DFT results

At the DFT-HSE06 level, a C substitutional on O complexed with a Ga substitutional on Si (C_O–Ga_Si) in alpha-quartz silicon dioxide (P3221, trigonal) (charge -1, spin 1, about C1 symmetry, nucleus: O with 1 Si at 1.57 Å and 1 Ga at 1.82 Å, 2.97 Å from the atom with the most spin) shows a ¹⁷O HFC principal value A_ii (lowest in magnitude) of -9.41 MHz, a ¹⁷O HFC principal value A_ii (second largest in magnitude) of -9.89 MHz, a ¹⁷O A-tensor eigenvalue of largest magnitude of -14.3 MHz and a core contribution to the ¹⁷O Fermi contact term of 1.07 MHz.

According to DD-PBE0, O-vacancy defect in a-InGaZnO4 cooled at 270 K ps⁻¹ (sample mean, E_F at the conduction-band edge, referenced to ½O2) (remark: a learned potential made the glass; not checked against measurements) has a ΔE_f of the most stable configuration among the sites, q = +2 of 2.97 eV and a ΔE_f of the most stable configuration among the sites, q = 0 of 2.41 eV.

At the r²SCAN+rVV10 level, Cu_2/Cl:Si(100)-(2×1), each dimer atom singly Cl-capped (most stable horizontal arrangement) (remark: an atom lies within the surface) shows a r_min(Cu-Cu) within the cluster of 2.28 angstrom, a shortest distance to a surface Cl atom of 2.29 angstrom, a q_B(cluster) of 0.14 e, a net spin magnetisation of the cluster by Hirshfeld partitioning of 0.0 μ_B and a cluster–substrate binding energy excluding the relaxation of the detached cluster (positive = bound) of 2.89 eV.

According to harmonic transition-state theory on optB88-vdW//rev-vdW-DF2, the reaction CH3N* → CH3* + N* on Ru(10-15) (remark: the same calculation in rev-vdW-DF2 missed its lab check on barriers) has a log10 of the forward rate constant in s⁻¹ at 200 °C of -0.2, a log10 of the forward rate constant in s⁻¹ at 300 °C of 2.2, a log10 of the forward rate constant in s⁻¹ at 400 °C of 3.9 and a log10 of the reverse rate coefficient in s⁻¹ per surface site at 300 °C, for unit coverages of the reacting species of -2.8.

At the transition-state theory on HSE06-D3(BJ)//r²SCAN+rVV10 (no better than guessing on published processes) level, the initial uptake of GeH4 with no inhibitor on Ge(100)-(2×1), with one H on each dimer atom versus amorphous SiO2 with 4.1 OH per nm² (precursor at 10 Pa) (remark: r2SCAN+rVV10 missed its lab check on sticking probabilities; first steps on ideal surfaces, not a film's selectivity; one patch of a glass that a learned potential made; the reference surface relaxed to a lower form; the slab has a lower form; this approach missed its lab check on selectivity) shows a log₁₀[r_uptake(H-terminated Ge)/r_uptake(SiO2)] at 400 °C of 0.0, a log₁₀[r_uptake(H-terminated Ge)/r_uptake(SiO2)] at 500 °C of 0.1 and a log₁₀[r_uptake(H-terminated Ge)/r_uptake(SiO2)] at 600 °C of 0.2.

At the DD-RSH-CAM level, a Ru substitutional on Ga (Ru_Ga) in wurtzite gallium(III) nitride (remark: a charge may not be stable; a lower state may be missing; a further charge may be stable) shows a highest stable defect charge state of 3 e.

At the DFT-HSE06 level, a Sn substitutional on Hf (Sn_Hf) in baddeleyite-type hafnia (charge-neutral) shows a minimum tin–oxygen separation r_min of 2.03 angstrom, a bond-stretching force constant k between Sn and its nearest O neighbor of 8.9 eV/Å², a Sn–O distance to the 2nd nearest O atom of 2.04 angstrom, a Sn–O stretching force constant for the 2nd nearest O atom of 8.0 eV/Å², a distance between Sn and its 3rd closest O neighbor of 2.09 angstrom and a Sn–O bond-stretching force constant k (3rd closest O atom) of 5.5 eV/Å².

At the HSE06 at r²SCAN's lattice level, H in an interstitial position (H_i) in 4H-silicon carbide (P63mc, hexagonal) (4H polytype, charge +1, Cs symmetry, local vibrational mode: the 2nd highest of 3, a bend or wag of H across its bond to C) (remark: may lie within the host's longitudinal optical band) shows a wave number within the harmonic approximation of 1025 cm⁻¹.